Simulation summary

PbI2, atomically thin sheet, +0.5% biaxial strain in its plane by HSE06@PBE -> calculated direct band gap 3.550 eV
CrWN2 (No. 8), -2.25% biaxial strain in the (001) plane, other dimensions held by TM -> average DOS within approximately ±0.4 eV of the Fermi level 0.419 states/eV per atom, maximum spin magnetic moment on a single atom 2.159 μ_B
Cr3WTi2C6 (No. 12), -1.5% uniaxial strain along [010] by BEEF-vdW -> net spin moment 0.39 Bohr magnetons per atom
Ag2CdSiSe2Te2 (Pc) by vdW-DF-cx -> calculated band-gap energy 0.20 eV